First-principles data

Compound; Symmetry; System; Method; Remark; Number density of defects degrading the 300 K lattice thermal conductivity by 10% [cm⁻³]; Number density of defects degrading the 300 K lattice thermal conductivity by 50% [cm⁻³]
4H-SiC; P63mc; Ti on Si's site, 4H polytype, quasi-cubic (k) Si site, neutral, averaged over directions; r²SCAN + T-matrix and Boltzmann transport; this method missed its lab check; 7.1e+18; 1.5e+20
alpha-Al2O3; -; Ba dopant on an Al site (BaAl), q = -1, Ba displaced from the lattice site, without electron-phonon scattering, isotropic average; r²SCAN + T-matrix and Boltzmann transport; "this method missed its lab check on dopants that give free carriers; the defect's scattering is probably a little low"; 1.4e+19; 2.4e+20
GaP; -; vacancy on the P sublattice, defects of charge +3, ignoring scattering from mobile carriers; PBEsol (partly with r²SCAN force constants) + T-matrix and Boltzmann transport; "the same calculation in r2SCAN missed its lab check on dopants that give free carriers; the defect's scattering is probably a little low; a lower structure may have been missed; this charge state may not be the stable one"; 9.8e+17; 1.7e+19
cubic diamond (C); -; interstitial Al atom (Al_i), q = +2, 1 unpaired spin, without phonon-carrier scattering; HSE06 (partly with r²SCAN force constants) + T-matrix and Boltzmann transport; "the same calculation in r2SCAN missed its lab check on dopants that give free carriers; leaves out scattering by the defect's spin or reorientation; from a small supercell, whose images affect the defect strongly"; 1.3e+18; 1.8e+19